First-principles data

crystal; symmetry; method; remark; heat of formation [eV per atom]
Co₃WSi₄; R3; HSE06 hybrid DFT; -; -0.14
Cd₃S₂Se; P6₃mc; r²SCAN+D3(BJ)-ATM; -; -0.81
In₄PN₃; Cm; r2SCAN meta-GGA; -; -0.02
AlIn₃P₃As; Amm2; HSE06 hybrid DFT; -; -0.42
Ga₂In₃As₂P₃; R3m; AM05; doubtful: it includes the strain energy of another functional's geometry; -0.23
Ta3WN4; P-6m2; RPA@r²SCAN; -; -0.97
La3Zn2Ge; Cmmm; HSE06 hybrid DFT; -; -0.52
CuMgCa; I4mm; r2SCAN meta-GGA; -; -0.02
Na2CoSnO4; P2/m; HSE06 hybrid DFT; -; -1.69
Ti3Ge; I4/mmm; BEEF-vdW; -; -0.37
GaInCu₂Te₄; I4̄2m; r2SCAN meta-GGA; -; -0.35
ZnRh₂Ta; I4/mmm; SCAN+rVV10; -; -0.67